{"formula": "monoclinic hafnium oxide", "sg": "P21/c, monoclinic", "case": "point defect Ti_Hf, total magnetic moment 1 μB for q = -1 and 2 μB for q = -2", "xc": "r2SCAN meta-GGA", "remark": "such energies were too low in their lab check", "vertical defect-to-conduction-band transition energy, initial charge -2 [eV]": 0.88}